Computed values

β-Si₃N₄(0001) with surface densities of 6.0 nm⁻² for NH₂ and 6.0 nm⁻² for NH, band of the scissor of NH2 bonded to Si (6 modes per cell) at the reacting site after the step N-MoF5* + NH3 → N-MoF4(NH2)* + HF (earlier: MoF6 binds at N-H and loses F as HF; one surface proton had also moved), computational cell 1.5 nm² in area by rev-vdW-DF2 (remark: such values missed their lab check in r2SCAN+rVV10; the product may have lower forms) → intensity-weighted mean harmonic frequency 1526 cm⁻¹
(OH + H)/Si(100)-(2×1) with one pair on every dimer and all pairs oriented alike along the row, band of the rock of CH3 bonded to N (mixed with the rock of CH3 bonded to C; the higher in wavenumber of 2 such; 3 modes per cell) at the reacting site after the step O-H* + Hf(NEtMe)4 → O-Hf(NEtMe)3* + HNEtMe, computational cell 1.2 nm² in area by rev-vdW-DF2 (remark: the product may have lower forms) → intensity-weighted mean harmonic frequency 1210 cm⁻¹
quartz (SiO₂) [P3₂21, trigonal], Cᵢ, charge -1, C1 symmetry, local vibrational mode: the highest of 2, mainly a stretch of O-C by r2SCAN meta-GGA (remark: its lab check passed, but had no case like this) → harmonic frequency 1300 cm⁻¹, vibrational frequency in the harmonic approximation with the defect's C labelled as ¹³C rather than ¹²C 1275 cm⁻¹, harmonic wavenumber after ¹⁶O → ¹⁸O isotopic substitution of one oxygen atom 1.34 Å from the defect's carbon 1273 cm⁻¹
dimerized Ge(100) slab (2×1 reconstruction, one terminal H per dimer atom), band of the N-C stretch of CH2 bonded to C and N (mixed with the N-C stretch of CH3 bonded to N; skeletal bend at Hf bonded to Ge and three N; one mode per cell) at the reacting site after the step Ge-H* + Hf(NEtMe)4 → Ge-Hf(NEtMe)3* + HNEtMe, computational cell 1.3 nm² in area by DFT (PBEsol) (remark: the product may have lower forms) → harmonic vibrational frequency 1166 cm⁻¹